DFT results

formula  system  functional  remark  G(reactant complex) − G(separated reactants) at 25 °C [kJ/mol]  transition-state Gibbs free energy relative to separated reactants, formation of 2 Si-O bonds with Si-Si and O-O cleavage at 25 °C [kJ/mol]  ΔG_PC relative to isolated reactants (T = 25 °C) [kJ/mol]
the aqueous oxidation of the Si-Si bond of SiH2(SiH3)-SiH3 (a cluster model of silicon) by H2O2  no further explicit waters, etchant at 1 mol/L, one-step oxidation  r²SCAN-D4/SMD//B3LYP-D4  this method missed its lab check  26.0  155.0  -463.8